Computed values

## B1 BaTe, -0.75% [001] uniaxial strain
PW91 results
calculated direct band gap: 1.856 eV

## diamond (C)
r2SCAN results
calculated E_gap: 4.31 eV
experiment: band gap = 5.47 eV (diamond, undoped)

## rock-salt SnAs, external pressure of 3 GPa
optB88-vdW results
volume: 24.3 Å3/atom

## HfZr2CN2 (P3m1)
PET-MAD-S 1.6 (machine-learned potential) results
volume: 12.3 Å3/atom

## trigonal VWCN (No. 156)
MACE-MPA-0 (machine-learned potential) results
polycrystalline shear modulus in the Voigt-Reuss-Hill approximation: 136.2 GPa
polycrystalline Young's modulus (Hill): 360.9 GPa
elastic constant C11: 543.5 GPa
elastic constant C12: 247.1 GPa
elastic constant C13: 220.0 GPa
elastic constant C33: 630.2 GPa

## hexagonal TiC₂ (No. 191), lattice parameters set to TiB₂ values
PBEsol results
nearest-neighbor distance averaged over all atoms: 1.949 Å
⟨dNN⟩ (C site, 3-fold coordination): 1.743 Å

## wurtzite CdSe (P63mc), at 4 GPa
PBE results
electron band mass: 0.07 m_e
experiment: CdSe (wurtzite, P63mc) at ambient pressure: electron mass = 0.13 m_e (300 K)

## LiGa2Sn (Fm-3m)
PBEsol results
remark: doubtful
D(E) averaged from about 0.2 eV below to about 0.2 eV above EF: 0.506 states/eV per atom
Fermi-surface average of vF: 8.438 10⁵ m/s

## rhombohedral RbLuS₂ (No. 166)
HSE06 results
calculated direct band gap: 4.120 eV

## cubic W₇Ta (No. 200)
PBEsol results
K0: 301 GPa

## B2 PdCu (No. 221), -2% [110] uniaxial strain
MEAM (force field) results
lowest q = 0 optical phonon frequency ν_opt (minus sign if imaginary): 169.0 cm^-1

## tetragonal SrPbF₄ (No. 123)
PBE results
calculated E_gap: 4.31 eV